First-principles data

MGGAC predicts that rhombohedral La2FeHgO6 (R-3) has a D(E) averaged from about 0.2 eV below to about 0.2 eV above EF of 0.144 states/eV per atom, a DOS spin polarization near EF of 100 % and a largest atomic spin magnetic moment of 3.654 Bohr magnetons.

r²SCAN+rVV10 predicts that trigonal NbZrSTe3 (P3m1) (constrained to the NbPtSTe3 lattice) has a D(E) averaged from about 0.2 eV below to about 0.2 eV above EF of 0.696 states/eV per atom.

HSE06 gives tetragonal SrMgLiSi2 (P42/mmc) (constrained to the SrMgZnSi2 lattice) a D(E) averaged from about 0.2 eV below to about 0.2 eV above EF of 0.184 states/eV per atom.

GGA-PBEsol predicts that tetragonal ZrPt6Ag (P4/mmm) (+2.4% biaxial strain in (001), no Poisson relaxation) has a D(E) averaged from about 0.2 eV below to about 0.2 eV above EF of 0.922 states/eV per atom, a strain energy Es of 27.23 meV per atom and an average in-plane normal stress (+ tensile, − compressive) of 10.88 GPa.